With r2SCAN+rVV10, we obtain for ZrCl4 adsorbed on a full inhibitor layer of butanethiol (bound by BuSH → C4H9S* + ½ H2; 6.1 per nm²), less one molecule per cell, on bare W(110) slab (surface cell area 1.48 nm²) (remark: not checked against measurements; it binds more strongly between the inhibitors; the reference layer relaxed to a lower form) a molecular adsorption energy (negative if bound) of -0.52 eV.
With rev-vdW-DF2//r2SCAN+rVV10, we obtain for HfCl4 adsorbed on a full inhibitor layer of phenol (bound by phenol → C6H5O* + H*; 1.7 per nm²), less one molecule per cell, on amorphous Si3N4 with 4.3×10¹⁴ cm⁻² NH2 and 4.3×10¹⁴ cm⁻² NH (surface cell area 1.16 nm²) (remark: not checked against measurements; one patch of a glass that a learned potential made; the slab has a lower form) a molecular adsorption energy (negative if bound) of -1.77 eV.
With rev-vdW-DF2//r2SCAN+rVV10, we obtain for tetrakis(dimethylamido)hafnium adsorbed on a full inhibitor layer of aniline (bound by aniline → C6H6N* + ½ H2; 3.3 per nm²), less one molecule per cell, on bare Ru(10-10) slab (surface cell area 0.92 nm²) (remark: not checked against measurements; crowded by its periodic images; its electronic state is in doubt; r2SCAN+rVV10's magnetism here may be an artefact) a molecular adsorption energy (negative if bound) of -1.10 eV.
With r2SCAN+rVV10, we obtain for tetrakis(dimethylamido)hafnium adsorbed on a full inhibitor layer of CF3COOH (bound by CF3COOH + OH* → C2O2F3* + H2O; 4.2 per nm²) on a-HfO2 with an OH site density of 6.7 sites/nm² (surface cell area 1.19 nm²) (remark: not checked against measurements; one patch of a glass that a learned potential made) a molecular adsorption energy (negative if bound) of -0.77 eV.
Calculations on MoCl5 adsorbed on a full inhibitor layer of acetic acid (bound by AcOH + OH* → C2H3O2* + H2O; 3.4 per nm²) on a-WO3 with 4.1 OH/nm² (W native oxide model) (surface cell area 1.46 nm²) with r2SCAN+rVV10 (remark: not checked against measurements; one patch of a glass that a learned potential made) yield a molecular adsorption energy (negative if bound) of -1.13 eV.
With optB88-vdW//r2SCAN+rVV10, we obtain for bis(cyclopentadienyl)cobalt adsorbed on a full inhibitor layer of acetic acid (bound by AcOH → C2H3O2* + ½ H2; 6.8 per nm²) on bare Co(0001) (1.47 nm² cell) (remark: not checked against measurements; its electronic state is in doubt) a molecular adsorption energy (negative if bound) of -0.43 eV.
With optB88-vdW//r2SCAN+rVV10, we obtain for tetrakis(dimethylamido)hafnium adsorbed on a full inhibitor layer of (dimethylamino)trimethylsilane (bound by SiMe3(NMe2) + H* → SiC3H9* + C2H7N; 2.5 per nm²), less one molecule per cell, on amorphous Si2N2O substrate exposing 1.7 NH2, 3.4 OH and 3.4 NH sites per square nanometer (surface cell area 1.18 nm²) (remark: not checked against measurements; one patch of a glass that a learned potential made; the slab has a lower form) a molecular adsorption energy (negative if bound) of -1.13 eV.
With optB88-vdW//r2SCAN+rVV10, we obtain for bis(ethylcyclopentadienyl)ruthenium adsorbed on a full inhibitor layer of (dimethylamino)trimethylsilane (bound by SiMe3(NMe2) → SiC5H14N* + ½ H2; 2.0 per nm²) on bare Cu(100) slab (surface cell area 1.01 nm²) (remark: not checked against measurements; crowded by its periodic images) a molecular adsorption energy (negative if bound) of -1.05 eV.
Calculations on MoO2Cl2 adsorbed on a full inhibitor layer of 3-hexyne (bound by hexyne + H* → C6H11*; 2.8 per nm²), less one molecule per cell, on w-CoO(0001) with a bridging OH density of 5.7 × 10¹⁴ cm⁻² (Co native oxide model) (surface cell area 1.40 nm²) with optB88-vdW//r2SCAN+rVV10 (remark: not checked against measurements; includes a rearrangement of the surface; this method nearly closes the oxide's gap) yield a molecular adsorption energy (negative if bound) of -2.20 eV.
With r2SCAN+rVV10, we obtain for triisobutylaluminium adsorbed on a full inhibitor layer of butanethiol (bound by BuSH → C4H9S* + ½ H2; 5.9 per nm²) on bare Mo(110) slab (surface cell area 1.54 nm²) (remark: not checked against measurements) a molecular adsorption energy (negative if bound) of -0.70 eV.
Calculations on MoCl5 adsorbed on a full inhibitor layer of phenylphosphonic acid (bound by PhPO3H2 → PC6H6O3* + ½ H2; 4.5 per nm²), less one molecule per cell, on clean TiN(100) surface (surface cell area 1.78 nm²) with r2SCAN+rVV10 (remark: not checked against measurements; the adsorbed precursor is ionized, so this holds only at about one per cell) yield a molecular adsorption energy (negative if bound) of -2.16 eV.
Calculations on HfCl4 adsorbed on a full inhibitor layer of aniline (bound by aniline → C6H6N* + H*; 3.6 per nm²), less one molecule per cell, on clean CoSi2(111) terminated by a Si-Co-Si trilayer (surface cell area 1.10 nm²) with rev-vdW-DF2//r2SCAN+rVV10 (remark: not checked against measurements) yield a molecular adsorption energy (negative if bound) of -1.03 eV.
Calculations on H2 adsorbed on a-Ta2O5/O-Ru(EtCp)* with 4.7 OH nm⁻², formed via O-H* + Ru(EtCp)(NC4H4) → O-Ru(EtCp)* + pyrrole (surface cell area 1.27 nm²) with ωB97M-V//r2SCAN+rVV10 (remark: not checked against measurements; one patch of a glass that a learned potential made; the slab has a lower form) yield a molecular adsorption energy (negative if bound) of -0.45 eV.
Calculations on tricarbonyl(trimethylenemethane)ruthenium adsorbed on Ge(100)-(2×1), with one H on each dimer atom (1.28 nm² cell) with ωB97M-V//r2SCAN+rVV10 (remark: not checked against measurements) yield a molecular adsorption energy (negative if bound) of -0.52 eV.
With optB88-vdW//r2SCAN+rVV10, we obtain for MoOCl4 adsorbed on Si0.5Ge0.5(100), with OH on each dimer's Si and H on its Ge, on alternate sides of the row (1.22 nm² cell) (remark: not checked against measurements; an electron probably moves on adsorption; one random arrangement of the alloy) a molecular adsorption energy (negative if bound) of -1.81 eV.
Calculations on MoCl5 adsorbed on a full inhibitor layer of pyridine (bound by pyridine → C5H4N* + H*; 2.0 per nm²), less one molecule per cell, on amorphous MoO3 with 4.1 OH per nm² (a model of molybdenum's native oxide) (1.46 nm² cell) with r2SCAN+rVV10 (remark: not checked against measurements; its electronic state is in doubt; one patch of a glass that a learned potential made) yield a molecular adsorption energy (negative if bound) of -2.01 eV.
With r2SCAN+rVV10, we obtain for MoCl5 adsorbed on θ-TaN(0001), with a full layer of NH in the places of the next N (0.89 nm² cell) (remark: not checked against measurements; crowded by its periodic images; includes a change of the surface's moments; the adsorbed molecule is an ion) a molecular adsorption energy (negative if bound) of -2.15 eV.
With optB88-vdW//r2SCAN+rVV10, we obtain for MoCl5 adsorbed on a full inhibitor layer of phenol (bound by phenol + OH* → C6H5O* + H2O; 4.1 per nm²), less one molecule per cell, on a-SiO2 with an OH site density of 4.1 sites/nm² (surface cell area 1.45 nm²) (remark: not checked against measurements; one patch of a glass that a learned potential made; the slab has a lower form) a molecular adsorption energy (negative if bound) of -0.88 eV.
With HSE06-D3(BJ)//r2SCAN+rVV10, we obtain for HfCl4 adsorbed on a full inhibitor layer of (dimethylamino)trimethylsilane (bound by SiMe3(NMe2) + H* → SiC3H9* + C2H7N; 3.4 per nm²), less one molecule per cell, on silicon (100)-(2×1) surface in which every dimer carries one OH group and one hydrogen atom (OH always on the same side of the row) (surface cell area 1.18 nm²) (remark: not checked against measurements) a molecular adsorption energy (negative if bound) of -1.14 eV.
With rev-vdW-DF2//r2SCAN+rVV10, we obtain for tetrakis(dimethylamido)hafnium adsorbed on a full inhibitor layer of acetylacetone (enol) (bound by Hacac + OH* → C5H7O2* + H2O; 3.0 per nm²), less one molecule per cell, on monoclinic ZrO2(-111), hydroxylated (4.5 bridging OH per nm²) (surface cell area 1.33 nm²) (remark: not checked against measurements; the reference layer relaxed to a lower form) a molecular adsorption energy (negative if bound) of -0.76 eV.
Calculations on MoO2Cl2 adsorbed on a full inhibitor layer of pinacolborane (bound by HBpin + H* → BC6H12O2* + H2; 2.7 per nm²) on amorphous Al2O3 with 7.2 OH per nm² (1.11 nm² cell) with ωB97M-V//r2SCAN+rVV10 (remark: not checked against measurements; one patch of a glass that a learned potential made; the slab has a lower form) yield a molecular adsorption energy (negative if bound) of -0.67 eV.
With optB88-vdW//r2SCAN+rVV10, we obtain for HfCl4 adsorbed on a full inhibitor layer of (dimethylamino)trimethylsilane (bound by SiMe3(NMe2) → SiC5H14N* + ½ H2; 2.0 per nm²), less one molecule per cell, on bare W2N(001) with the tetragonal β-Mo2N structure (surface cell area 1.46 nm²) (remark: not checked against measurements; its electronic state is in doubt; the slab has a lower form) a molecular adsorption energy (negative if bound) of -3.14 eV.